When gas-phase silyl group transfer between WBr5 and SiH2Cl2 producing W(SiHCl2)Br4 and HBr is calculated with transition-state theory with Eckart tunneling on r2SCAN-D4//ωB97X-D3(BJ) (remark: not checked against measurements; strong spin-orbit coupling is left out), the log10 k at 100 °C (high-pressure limit, k in cm³ molecule⁻¹ s⁻¹) is -30.2, the log10 k at 200 °C (high-pressure limit, k in cm³ molecule⁻¹ s⁻¹) is -27.0, the log10 k at 300 °C (high-pressure limit, k in cm³ molecule⁻¹ s⁻¹) is -24.9 and the log10 k at 400 °C (high-pressure limit, k in cm³ molecule⁻¹ s⁻¹) is -23.4.
When the reaction of Rh(CH3O)2F4 with CH3OH to form Rh(CH3O)3F3 and HF in the gas phase is calculated with transition-state theory with Eckart tunneling on PW6B95-D3(BJ)//ωB97X-D3(BJ) (remark: the same calculation in ωB97M-V missed its lab check on rates), the log10 k at 100 °C (high-pressure limit, k in cm³ molecule⁻¹ s⁻¹) is -18.1, the log10 k at 200 °C (high-pressure limit, k in cm³ molecule⁻¹ s⁻¹) is -17.2, the log10 k at 300 °C (high-pressure limit, k in cm³ molecule⁻¹ s⁻¹) is -16.5 and the log10 k at 400 °C (high-pressure limit, k in cm³ molecule⁻¹ s⁻¹) is -16.1.
When the gas-phase oxidative addition of CH3CH2I to (acetylacetonato)(1,5-cyclooctadiene)iridium, giving Ir(C2H5)(acac)(cod)I (acac: acetylacetonate, cod: 1,5-cyclooctadiene) is calculated with transition-state theory with Eckart tunneling on PBE0-D3(BJ)//ωB97X-D3(BJ) (remark: the same calculation in ωB97M-V missed its lab check on rates; may be far slower at low pressure; backside and radical paths weren't searched), the log10 k at 100 °C (high-pressure limit, k in cm³ molecule⁻¹ s⁻¹) is -33.0, the log10 k at 200 °C (high-pressure limit, k in cm³ molecule⁻¹ s⁻¹) is -29.3, the log10 k at 300 °C (high-pressure limit, k in cm³ molecule⁻¹ s⁻¹) is -26.9 and the log10 k at 400 °C (high-pressure limit, k in cm³ molecule⁻¹ s⁻¹) is -25.2.
When the gas-phase protolysis Ta(CH3)3Cl2 + HCOOH → Ta(HCOO)(CH3)3Cl + HCl is calculated with transition-state theory with Eckart tunneling on CCSD(T)//ωB97X-D3(BJ) (remark: the same calculation in ωB97M-V missed its lab check on rates; its basis overbinds saddles with such heavy atoms, so the barrier is probably too low), the log10 k at 100 °C (high-pressure limit, k in cm³ molecule⁻¹ s⁻¹) is -15.7, the log10 k at 200 °C (high-pressure limit, k in cm³ molecule⁻¹ s⁻¹) is -15.5, the log10 k at 300 °C (high-pressure limit, k in cm³ molecule⁻¹ s⁻¹) is -15.4 and the log10 k at 400 °C (high-pressure limit, k in cm³ molecule⁻¹ s⁻¹) is -15.2.
When the gas-phase reaction Si(CH3)3(N(CH3)2) + HBr = SiBr(CH3)2(N(CH3)2) + CH4 is calculated with transition-state theory with Eckart tunneling on PW6B95-D3(BJ)//ωB97X-D3(BJ) (remark: the same calculation in ωB97M-V missed its lab check on rates), the log10 k at 100 °C (high-pressure limit, k in cm³ molecule⁻¹ s⁻¹) is -29.0, the log10 k at 200 °C (high-pressure limit, k in cm³ molecule⁻¹ s⁻¹) is -25.9, the log10 k at 300 °C (high-pressure limit, k in cm³ molecule⁻¹ s⁻¹) is -23.8 and the log10 k at 400 °C (high-pressure limit, k in cm³ molecule⁻¹ s⁻¹) is -22.3.
We ran transition-state theory with Eckart tunneling on ωB97M-V//ωB97X-D3(BJ) on the gas-phase protolysis WO2Cl2 + PH3 → WO2(PH2)Cl + HCl (remark: this method missed its lab check on rates) and found that its log10 k at 100 °C (high-pressure limit, k in cm³ molecule⁻¹ s⁻¹) is -30.8, its log10 k at 200 °C (high-pressure limit, k in cm³ molecule⁻¹ s⁻¹) is -27.1, its log10 k at 300 °C (high-pressure limit, k in cm³ molecule⁻¹ s⁻¹) is -24.6 and its log10 k at 400 °C (high-pressure limit, k in cm³ molecule⁻¹ s⁻¹) is -22.8.
When the gas-phase silylation NiCl2 + Si2Cl6 → Ni(SiCl3)Cl + SiCl4 is calculated with transition-state theory with Eckart tunneling on PW6B95-D3(BJ)//ωB97X-D3(BJ) (remark: not checked against measurements; needs a change of spin, so may be far slower), the log10 of the high-pressure rate constant k∞ (cm³ molecule⁻¹ s⁻¹) on the triplet potential energy surface at T = 100 °C is -22.5, the log10 of the high-pressure rate constant k∞ (cm³ molecule⁻¹ s⁻¹) on the triplet potential energy surface at T = 200 °C is -20.7, the log10 of the high-pressure rate constant k∞ (cm³ molecule⁻¹ s⁻¹) on the triplet potential energy surface at T = 300 °C is -19.5 and the log10 of the high-pressure rate constant k∞ (cm³ molecule⁻¹ s⁻¹) on the triplet potential energy surface at T = 400 °C is -18.6.
When the gas-phase protolysis ScCp2Cl + HI → ScCpClI + CpH is calculated with transition-state theory with Eckart tunneling on PBE0-D3(BJ)//ωB97X-D3(BJ) (remark: the same calculation in ωB97M-V missed its lab check on rates), the log10 k at 100 °C (high-pressure limit, k in cm³ molecule⁻¹ s⁻¹) is -13.9, the log10 k at 200 °C (high-pressure limit, k in cm³ molecule⁻¹ s⁻¹) is -14.0, the log10 k at 300 °C (high-pressure limit, k in cm³ molecule⁻¹ s⁻¹) is -14.0 and the log10 k at 400 °C (high-pressure limit, k in cm³ molecule⁻¹ s⁻¹) is -14.0.
We ran transition-state theory with Eckart tunneling on r2SCAN-D4//ωB97X-D3(BJ) on the reaction of WCl2F4 with HCl to form WCl3F3 and HF in the gas phase (remark: the same calculation in ωB97M-V missed its lab check on rates) and found that its log10 k at 100 °C (high-pressure limit, k in cm³ molecule⁻¹ s⁻¹) is -26.0, its log10 k at 200 °C (high-pressure limit, k in cm³ molecule⁻¹ s⁻¹) is -23.3, its log10 k at 300 °C (high-pressure limit, k in cm³ molecule⁻¹ s⁻¹) is -21.5 and its log10 k at 400 °C (high-pressure limit, k in cm³ molecule⁻¹ s⁻¹) is -20.2.
When the gas-phase addition WO2Cl2 + HCOOH → WO(HCOO)(OH)Cl2 is calculated with transition-state theory with Eckart tunneling on ωB97M-V//ωB97X-D3(BJ) (remark: not checked against measurements; part of the path wasn't followed, so the barrier may be higher; overstated, as the saddle lies below the reactants; may be far slower at low pressure), the log10 k at 100 °C (high-pressure limit, k in cm³ molecule⁻¹ s⁻¹) is -11.4, the log10 k at 200 °C (high-pressure limit, k in cm³ molecule⁻¹ s⁻¹) is -12.2, the log10 k at 300 °C (high-pressure limit, k in cm³ molecule⁻¹ s⁻¹) is -12.7 and the log10 k at 400 °C (high-pressure limit, k in cm³ molecule⁻¹ s⁻¹) is -13.1.
We ran transition-state theory with Eckart tunneling on CCSD(T)//ωB97X-D3(BJ) on the reaction of SiH3N(CH3)2 with HBr to form SiH2BrN(CH3)2 and H2 in the gas phase (remark: the same calculation in ωB97M-V missed its lab check on rates; its basis overbinds saddles with such heavy atoms, so the barrier is probably too low) and found that its log10 k at 100 °C (high-pressure limit, k in cm³ molecule⁻¹ s⁻¹) is -29.4, its log10 k at 200 °C (high-pressure limit, k in cm³ molecule⁻¹ s⁻¹) is -26.1, its log10 k at 300 °C (high-pressure limit, k in cm³ molecule⁻¹ s⁻¹) is -23.8 and its log10 k at 400 °C (high-pressure limit, k in cm³ molecule⁻¹ s⁻¹) is -22.2.
When the reaction of Al(CH3)ClI with HI to form AlClI2 and CH4 in the gas phase is calculated with transition-state theory with Eckart tunneling on PBE0-D3(BJ)//ωB97X-D3(BJ) (remark: the same calculation in ωB97M-V missed its lab check on rates), the log10 k at 100 °C (high-pressure limit, k in cm³ molecule⁻¹ s⁻¹) is -15.2, the log10 k at 200 °C (high-pressure limit, k in cm³ molecule⁻¹ s⁻¹) is -15.0, the log10 k at 300 °C (high-pressure limit, k in cm³ molecule⁻¹ s⁻¹) is -14.8 and the log10 k at 400 °C (high-pressure limit, k in cm³ molecule⁻¹ s⁻¹) is -14.6.